According to r2SCAN+rVV10, rock-salt lead monoselenide (Fm-3m) (+1% biaxial strain in the (110) plane) has an energy relative to the unstrained structure of 1.787 meV/atom and an average in-plane stress (tensile positive) of 0.977 GPa.

According to TM, zinc-blende ZnSe (F-43m) (+2% biaxial strain in the (110) plane) has an energy relative to the unstrained structure of 5.710 meV/atom and an average in-plane stress (tensile positive) of 2.038 GPa.

At the PBEsol level, pyrite-type SiN2 (+1% uniaxial strain along [110]) shows an energy relative to the unstrained structure of 1.772 meV/atom and an axial stress under uniaxial loading (tensile positive) of 7.711 GPa.

At the r2SCAN level, monoclinic Cu2ZnSiSSe3 (Cm) (+1.6% biaxial strain in the (001) plane) shows an energy relative to the unstrained structure of 2.891 meV/atom and an average in-plane stress (tensile positive) of 1.408 GPa.

According to rev-vdW-DF2, WSTe (R3m) (+2% biaxial strain in the (0001) plane) has an energy relative to the unstrained structure of 11.13 meV/atom and an average in-plane stress (tensile positive) of 3.901 GPa.

At the r2SCAN level, delafossite AgInO2 (R-3m) (-1.2% uniaxial strain along [1-100]) shows an energy relative to the unstrained structure of 0.944 meV/atom and an axial stress under uniaxial loading (tensile positive) of -1.704 GPa.

According to PBEsol, Al3P2As (Imm2) (+1.6% biaxial strain in the (001) plane) has an energy relative to the unstrained structure of 3.864 meV/atom and an average in-plane stress (tensile positive) of 1.813 GPa.

According to r2SCAN+rVV10, monoclinic YCuSnSe2S (Cc) (+2.4% biaxial strain in the (100) plane) has an energy relative to the unstrained structure of 7.900 meV/atom and an average in-plane stress (tensile positive) of 2.171 GPa.

At the Stillinger-Weber (force field) level, monoclinic ordered Zn0.5Cd0.25Hg0.25S0.75Se0.25 (Pm) (-1.2% biaxial strain in the (001) plane) shows an energy relative to the unstrained structure of 2.473 meV/atom and an average in-plane stress (tensile positive) of -1.426 GPa.

According to PET-OMAD-S (machine-learned potential), hexagonal ordered Si0.5Sn0.5 (P-6m2) (+1% biaxial strain in the (0001) plane) has an energy relative to the unstrained structure of 2.085 meV/atom and an average in-plane stress (tensile positive) of 1.217 GPa.

According to SevenNet-l3i5 (machine-learned potential), cubic Mn2RuSn (F-43m) (-1.5% biaxial strain in the (111) plane, other dimensions held) has an energy relative to the unstrained structure of 5.563 meV/atom and an average in-plane stress (tensile positive) of -3.904 GPa.

At the SevenNet-l3i5 (machine-learned potential) level, Hf2GeN (P63/mmc) (-1.2% biaxial strain in the (0001) plane) shows an energy relative to the unstrained structure of 3.098 meV/atom and an average in-plane stress (tensile positive) of -2.775 GPa.

At the PBEsol level, wurtzite zinc monoxide (P63mc) (-0.75% biaxial strain in the (10-10) plane) shows an energy relative to the unstrained structure of 0.757 meV/atom and an average in-plane stress (tensile positive) of -1.366 GPa.

According to PBEsol, Ba2CdTeO6 (R-3) (+2.4% biaxial strain in the (0001) plane) has an energy relative to the unstrained structure of 10.22 meV/atom and an average in-plane stress (tensile positive) of 4.628 GPa.

At the r2SCAN level, orthorhombic K3Na6As2P (Immm) (+3% biaxial strain in the (010) plane) shows an energy relative to the unstrained structure of 6.018 meV/atom and an average in-plane stress (tensile positive) of 1.274 GPa.

According to r2SCAN, Al2NP (P3m1) (+0.8% biaxial strain in the (11-20) plane) has an energy relative to the unstrained structure of 1.463 meV/atom and an average in-plane stress (tensile positive) of 2.069 GPa.